First-principles data

We ran PBEsol on HSE06 geometries on the N-O pair (N(As)–O(As)) in AsGa (charge 0, spin 1/2, about Cs symmetry, nucleus: As with 4 Ga at 2.45 to 2.46 Å, 6.28 Å from the atom with the most spin, mean of 2 alike) (remark: this charge is never the stable one; rough, as it's sensitive to the k-mesh) and found that its ⁷⁵As nuclear quadrupole coupling constant is -8.12 MHz.